clean RuAl(110), Cl atom (bonded to Al and 2 Ru of the surface) of reacted AlMeCl2 (split into CH3AlCl (on Ru) and Cl (on Al and Ru)), coverage = 1.00/nm2 by PBEsol ΔSCF on r2SCAN+rVV10 geometries (remark: its lab check passed, but had no case like this; other products may be lower) -> core-level Cl 2p3/2 binding energy (from the Fermi level, calibrated to one measured line) 198.97 eV
bare NiAl(110), Cl atom (in C2H6ClSi; bonded to Si, and to Al of the surface) of reacted SiMe2Cl2 (split into C2H6ClSi (on Al and Ni) and Cl (on Al and Ni)), coverage 1.08 per nm² by r2SCAN ΔSCF on r2SCAN+rVV10 geometries (remark: its lab check passed, but had no case like this; other products may be lower) -> core-level Cl 2p3/2 binding energy (from the Fermi level, calibrated to one measured line) 199.14 eV
pristine ruthenium (0001) substrate, Cl atom (in Cl3Mo; bonded to Mo, and to Ru of the surface; Cl-Mo 2.36 Å, Cl-surface Ru 2.57 Å) of the adsorbed product of the step MoCl4* → MoCl3* + Cl* (earlier: MoCl5 dissociates at its bond to Cl), coverage = 0.99/nm2 by r2SCAN ΔSCF on r2SCAN+rVV10 geometries (remark: its lab check passed, but had no case like this; the product may have lower forms) -> core-level Cl 2p3/2 binding energy (from the Fermi level, calibrated to one measured line) 198.76 eV
clean amorphous InGaZnO4, Cl atom (bonded to Si, and to Zn of the surface) of intact adsorbed SiCl4, coverage = 0.86/nm2 by HSE06 ΔSCF on r2SCAN+rVV10 geometries (remark: its lab check passed, but had no case like this; one small patch, and a learned potential made the glass; at best metastable, as a reacted form is lower) -> core-level Cl 2p3/2 binding energy (from the vacuum level of the adsorbate-free surface, calibrated to one measured line) 205.64 eV
amorphous SiO2 with 4.1 Si-CH3 groups/nm², Cl atom (in ClF, which has no bond to the surface; bonded to F) of reacted ClF3 (split into ClF (with no bond to the surface), CH3F (with CH3 from the slab, with no bond to the surface) and F (on Si)), coverage = 0.69/nm2 by HSE06 ΔSCF on r2SCAN+rVV10 geometries (remark: its lab check passed, but had no case like this; one small patch, and a learned potential made the glass; other products may be lower; less sure, as electrons probably drifted into a level that the hole pulls down; a charge-transfer final state, so the main line may lie higher) -> core-level Cl 2p3/2 binding energy (from the vacuum level of the adsorbate-free surface, calibrated to one measured line) 207.14 eV
bare Pnma-NiSi(010) (shortest cell edge along b), Cl atom (bonded to Si of the surface) of reacted HCl (split into Cl (on Si) and H (on Si)), coverage = 0.89/nm2 by PBEsol ΔSCF on r2SCAN+rVV10 geometries (remark: its lab check passed, but had no case like this; the thin slab distorts; the surface is metastable, as it has a lower form; other products may be lower) -> core-level Cl 2p3/2 binding energy (from the Fermi level, calibrated to one measured line) 198.65 eV
β-Si3N4(0001) with 6.0 OH and 6.0 NH per nm², Cl atom (in Cl3Hf; bonded to Hf; one of 3 alike) of the adsorbed product of the step O-H* + HfCl4 → O-HfCl3* + HCl, coverage 0.67 per nm² by HSE06 ΔSCF on r2SCAN+rVV10 geometries (remark: its lab check passed, but had no case like this; the surface is metastable, as it has a lower form; the product may have lower forms) -> core-level Cl 2p3/2 binding energy (from the vacuum level of the adsorbate-free surface, calibrated to one measured line) 205.49 eV
Ir(111), with a quarter layer of O in fcc hollows (2×2), Cl atom (in Cl4Ta; bonded to Ta, and to Ir of the surface; Cl-Ta 2.79 Å, Cl-surface Ir 2.37 Å) of reacted TaCl5 (split into Cl4Ta (on Ir and O) and Cl (on Ir)), coverage 0.98 per nm² by RPBE ΔSCF on r2SCAN+rVV10 geometries (remark: its lab check passed, but had no case like this; other products may be lower) -> core-level Cl 2p3/2 binding energy (from the Fermi level, calibrated to one measured line) 197.67 eV
pristine molybdenum (110) substrate, Cl atom (bonded to 3 Mo of the surface; one of 3 alike) of reacted SiHCl3 (split into SiH (on Mo) and 3 × Cl (on Mo)), coverage = 0.89/nm2 by RPBE ΔSCF on r2SCAN+rVV10 geometries (remark: its lab check passed, but had no case like this; other products may be lower) -> core-level Cl 2p3/2 binding energy (from the Fermi level, calibrated to one measured line) 199.44 eV
pristine (001) facet of C54-type TiSi2, Cl atom (bonded to Si; one of 2 alike) of intact adsorbed SiCl4, coverage = 0.64/nm2 by PBEsol ΔSCF on r2SCAN+rVV10 geometries (remark: its lab check passed, but had no case like this; the thin slab distorts; the surface is metastable, as it has a lower form; at best metastable, as a reacted form is lower; a charge-transfer final state, so the main line may lie higher) -> core-level Cl 2p3/2 binding energy (from the Fermi level, calibrated to one measured line) 200.89 eV
clean α-Al2O3(0001), Cl atom (bonded to Al of the surface) of the adsorbed product of the step SiMe3Cl → SiMe3* + Cl*, coverage = 0.73/nm2 by PBEsol ΔSCF on r2SCAN+rVV10 geometries (remark: its lab check passed, but had no case like this; the product may have lower forms) -> core-level Cl 2p3/2 binding energy (from the vacuum level of the adsorbate-free surface, calibrated to one measured line) 203.11 eV
bare Rh(111), Cl atom (in AlCl2; bonded to Al, and to Rh of the surface) of the adsorbed product of the step AlCl3 → AlCl2* + Cl*, coverage 1.01 per nm² by r2SCAN ΔSCF on r2SCAN+rVV10 geometries (remark: its lab check passed, but had no case like this; the product may have lower forms) -> core-level Cl 2p3/2 binding energy (from the Fermi level, calibrated to one measured line) 198.43 eV
clean Si(100)-p(2×2) with buckled dimers, Cl atom (bonded to Si of the surface; one of 2 alike) of intact adsorbed InCl3, coverage = 0.85/nm2 by PBEsol ΔSCF on r2SCAN+rVV10 geometries (remark: its lab check passed, but had no case like this; partly dissociated, with a bond stretched by over 18%; at best metastable, as a reacted form is lower) -> core-level Cl 2p3/2 binding energy (from the vacuum level of the adsorbate-free surface, calibrated to one measured line) 204.06 eV
bare monoclinic-phase HfO2 (001) substrate, Cl atom (in BCl2; bonded to B, and to Hf of the surface) of reacted BCl3 (split into BCl2 (on Hf and O) and Cl (on Hf)), coverage = 0.95/nm2 by PBEsol ΔSCF on r2SCAN+rVV10 geometries (remark: its lab check passed, but had no case like this; the surface is metastable, as it has a lower form; other products may be lower) -> core-level Cl 2p3/2 binding energy (from the vacuum level of the adsorbate-free surface, calibrated to one measured line) 205.20 eV